We ran r²SCAN on Na3LiBe4Sb4 (I4mm, no. 107) and found that its volume per atom is 20.9 Å³ per atom.
When a neutral C interstitial in Ca9Bi3N2 (P-3m1) (28-atom cell, from the pure elements) is calculated with HSE (remark: doubtful: it includes the strain energy of another functional's geometry), the energy of formation is -0.70 eV.
We ran HSE on the (100) surface of Sc6RuCo (I4/mmm, no. 139) (6.7 Å thick film) and found that its magnetization M is 0.23 μ_B/atom.
We ran vdW-DF3-opt2 on V_W^{×} in TiTaWRu (P4mm, no. 99) (pure-element reservoirs, 32-atom supercell) (remark: doubtful: it includes the strain energy of another functional's geometry) and found that its energy of formation is 2.68 eV.
When Ag_Pd in Rh7Pd (Fm-3m, no. 225) (1-in-4 replacement) is calculated with r²SCAN, the a-axis lattice constant is 7.647 Å, the avg. dopant–NN distance (12 neighbors) is 2.727 Å and the volume change per atom is 0.449 %.
We ran HSE on a (100) film of CaIrP (about 8 Å thick (on the ordered crystal's own axes)) and found that its vacuum work function is 3.31 eV.
We ran r²SCAN on EuHg (Pm-3m, no. 221) and found that its magnetization M is 3.53 μ_B/atom.
We ran HSE on the (100) surface of In2AlAs3 (C2) (18.9 Å film) and found that its electron affinity (EA) is 3.98 eV.
When a two-dimensional (2D) nanosheet of WMo2SSe5 (Cm, no. 8) (number of layers: 2) is calculated with HSE06+D3, the computed energy band gap is 1.84 eV.
We ran GGA-PBEsol on the (010) surface of Cs2Al2P2S (C2/m, no. 12) (9.9 Å thick film) and found that its specific surface energy is 0.47 J/m².
We ran GGA-PBEsol on Pu2Pt (Pnma, no. 62) and found that its a-axis lattice constant is 7.297 Å, its cell parameter along the b axis is 4.107 Å, its unit-cell edge length c is 9.225 Å, its crystallographic density Dx is 16.41 g/cm3, its mean nearest-neighbour distance is 2.901 Å and its closest atom–atom distance is 2.889 Å.
We ran GGA-PBEsol on AgZnGaS3 (Cm, no. 8) (remark: doubtful) and found that its hole effective mass (harmonic mean over directions) is 1.054 m_e.
When La3Pt2NiZnSn2 (Amm2) is calculated with r²SCAN (remark: doubtful: the average over energy may be far from the value at the Fermi level itself, and can even change the other way), the average DOS within approximately ±0.2 eV of the Fermi level is 0.567 states/eV per atom.
When Fe2Co3Ni2 (R3m, no. 160) is calculated with EAM (force field) (remark: without LO-TO splitting), the top zone-centre optical mode is 299 cm-1.
We ran HSE on Ru5Rh3Pt2 (P3m1, no. 156) and found that its average DOS within approximately ±0.4 eV of the Fermi level is 0.860 states/eV per atom.
When the (110) surface of CoNi2Zn (P4/mmm, no. 123) (5.3 Å thick film) is calculated with optPBE-vdW, the computed energy band gap is 0.00 eV.